First-principles data

GdIr₂Si₂ in I4/mmm, No. 139 ((001) plane strained biaxially by +2%) was studied in rev-vdW-DF2+U+SOC, where its magnetic moment equals 0.00 μ_B/atom.
MgHg3S4 in P-43m was studied in DFT-HSE06 (remark: without LO-TO splitting), where its maximum zone-center phonon frequency (no LO-TO splitting) equals 324 cm-1.
Within DFT-r2SCAN, Sn5Si3 in Pm is found to have a theoretical energy gap of 0.00 eV.
Hg₂Li₂PSb in R3m, No. 160 was studied in SevenNet-0 (machine-learned potential) (remark: doubtful: it relaxed to a cell whose proportions differ from the given one's by over 8%), where its ΔE_f equals -0.26 eV atom⁻¹.
Si₂TiZr in P2₁/m, No. 11 was studied in MS-PBEl, where its electronic density of states near the Fermi level (within about 0.2 eV) equals 0.277 states/eV per atom.
Bi₂La₃Se in Immm, No. 71 was studied in DFT-r2SCAN, where its wavenumber of the lowest-lying optical phonon at the Brillouin zone centre (negative if imaginary) equals 53.21 cm-1.
Within HSE06+D3, solid hydrogen peroxide (HO) ((110) plane strained biaxially by +2.4%) is found to have a wavenumber of the lowest-lying optical phonon at the Brillouin zone centre (negative if imaginary) of 86.13 cm-1.
Within DFT (LDA), AlIrMnTa in F4̄3m, No. 216 ([111] axis strained uniaxially by +1.5%) is found to have a strain energy per atom of 3.101 meV atom⁻¹ and a longitudinal stress in uniaxial tension (+) or compression (−) of 4.821 GPa.
Within rSCAN, AgCu₃Nb₂ in P6̄m2, No. 187 (remark: doubtful: it includes the strain energy of another functional's geometry) is found to have a ΔE_f of 0.09 eV atom⁻¹.
HfS₄Zr in P2/m, No. 10 was studied in rVV10, where its average volume per atom equals 23.2 Å³ per atom.
Within MACE-MPA-0 (machine-learned potential), Y3LuGa4 in Cm is found to have an average volume per atom of 23.7 Å³ per atom.
BaGeTe₂ in R3̄m, No. 166 was studied in rSCAN, where its theoretical energy gap equals 1.65 eV.
Within r2SCAN+D3(BJ), N₅PRb₂ in Fmmm, No. 69 is found to have a ΔE_f of -0.11 eV atom⁻¹.
Within r2SCAN+SOC, Sc2Pd2ZnAu in Amm2 is found to have a theoretical energy gap of 0.00 eV.
Cs2Mg2PAs in P4mm was studied in mBEEF, where its average volume per atom equals 31.0 Å³ per atom.
Cd3HgS2Te2 in P3m1 was studied in LAK (remark: doubtful: it includes the strain energy of another functional's geometry), where its ΔE_f equals -0.54 eV atom⁻¹.